At the rev-vdW-DF2 level, the elementary step CHCHCCH$_{2}$O* + O* → CHCHCCHO* + OH* on Ru(10-15) (remark: this method missed its lab check) shows a barrier height from the separately adsorbed reactants of 1.66 eV. According to RPBE//rev-vdW-DF2, the elementary step MoO$_{2}$F$_{2}$* + Si* → MoO$_{2}$F* + SiF* on Mo(110) has a barrier height from the separately adsorbed reactants of 0.48 eV. At the r²SCAN+rVV10//rev-vdW-DF2 level, the reaction Rh(EtCp)(CO)2* + H* → Rh(CO)2* + EtCpH* on Rh(111) (EtCpH: 1-ethylcyclopentadiene) (remark: the same calculation in rev-vdW-DF2 missed its lab check; the path may rise further; only an estimate, as no saddle converged; the slab's lower magnetic state isn't used) shows a barrier height from the separately adsorbed reactants of 1.13 eV. At the optB88-vdW//rev-vdW-DF2 level, the elementary step C$_{2}$H$_{2}$* + O* → CHC* + OH* on Ir(211) (remark: the same calculation in rev-vdW-DF2 missed its lab check) shows a barrier height from the separately adsorbed reactants of 1.94 eV.